Computed values

formula	system	method	remark	log10 of the net rate per site in s⁻¹, ignoring competing reactions (250 °C)	log10 of the net rate per site in s⁻¹, ignoring competing reactions (400 °C)	log10 of the net rate per site in s⁻¹, ignoring competing reactions (550 °C)
amorphous SiO2 with 4.1 OH per nm²	reaction [CHO2]* + MoCl5 → Cl* + [CHO2]MoCl4 at a full inhibitor layer of HCOOH (bound by HCOOH + OH* → CHO2* + H2O; 4.1 per nm²), less one molecule per cell,, 1.45 nm² cell, gas at 10 Pa	transition-state theory on HSE06-D3(BJ)//r2SCAN+rVV10	not checked against measurements; a higher saddle may lie on the way; an unconfirmed saddle; one patch of a glass that a learned potential made; the separated products may be too high; the slab has a lower form; with estimated vibrations	-4.8	-4.1	-3.6